DFT results

FeNbF6 (Fm-3m), -1% biaxial strain in the (001) plane by PBEsol → mass density 3.480 g/cc, ⟨d_NN⟩ 1.965 Å, shortest Fe–neighbor distance in the first coordination shell 1.996 Å, longest Fe–X distance (X = first-shell neighbor) 2.044 Å, out-of-plane strain normal to (001) 0.406 %
B2NAs (Pmn21) by r2SCAN → mass density 4.808 g/cc, ⟨d_NN⟩ 1.704 Å, lattice parameter along the a axis 2.989 Å, lattice parameter b 5.223 Å, unit-cell parameter c 4.890 Å, average nearest-neighbor distance around As (CN = 4) 1.990 Å
AcAg2BSSe3 (No. 1) by r2SCAN → mass density 6.718 g/cc, ⟨d_NN⟩ 2.293 Å, lattice parameter along the a axis 6.099 Å, lattice parameter b 6.173 Å, unit-cell parameter c 6.183 Å, ⟨d_NN⟩ for S 1.908 Å
As4Ga2In5N3 (No. 160) by r2SCAN → mass density 5.931 g/cc, ⟨d_NN⟩ 2.279 Å, lattice parameter along the a axis 3.873 Å, unit-cell parameter c 68.22 Å, mean distance between the nitrogen site and the 4 closest atoms 2.249 Å
AuPdSn (F-43m) by r2SCAN → mass density 11.17 g/cc, ⟨d_NN⟩ 2.731 Å, lattice parameter along the a axis 6.308 Å, mean distance between the palladium site and the 4 closest atoms 2.731 Å
In3GaAs2NSb (Cm) by r2SCAN → mass density 5.837 g/cc, ⟨d_NN⟩ 2.394 Å, lattice parameter along the a axis 13.88 Å, lattice parameter b 4.032 Å, unit-cell parameter c 7.226 Å, β (conventional cell) 100.0 °
Al4GaP3Se3 (No. 25) by HSE06 → mass density 3.404 g/cc, ⟨d_NN⟩ 2.362 Å, lattice parameter along the a axis 3.863 Å, lattice parameter b 11.59 Å, unit-cell parameter c 5.530 Å, average nearest-neighbor distance around Ga (CN = 4) 2.379 Å
LaRuSr (No. 63) by PBEsol → mass density 5.943 g/cc, ⟨d_NN⟩ 2.987 Å, lattice parameter along the a axis 3.945 Å, lattice parameter b 23.77 Å, unit-cell parameter c 3.904 Å, mean distance between the ruthenium site and the 2 closest atoms 2.787 Å